According to r2SCAN+rVV10, the band of the Si-H stretch of SiH2 bonded to two Si (the higher in wavenumber of 2 such; one mode per cell) at the reacting site before the step Cl* + H* → HCl(g) (with both atoms from the first of two neighbouring top atoms that aren't dimerised (SiH-Cl and SiH-H); each site atom also has an outer H) on Si(001)-2×1 with all other surface sites capped by H (cell area 2.4 nm²) (remark: not checked against measurements; this method's intensities are noisy on Si and Ge, and weak ones by twofold or more) has an infrared intensity (per cell, field normal to the surface) of 4.1 km/mol.
At the rev-vdW-DF2 level, the band of the bend of OH bonded to Si (mixed with the Si-O stretch of OH bonded to Si; the 3rd highest in wavenumber of 3 such; 2 modes per cell) at the reacting site after the step O-H* + SiMe3Cl → O-SiMe3* + HCl on a-SiO2 surface at a coverage of 4.1 OH/nm² (cell area 1.5 nm²) (remark: not checked against measurements; one small patch, and a learned potential made the glass; the product may have lower forms) shows an infrared intensity (per cell, field normal to the surface) of 7.0 km/mol.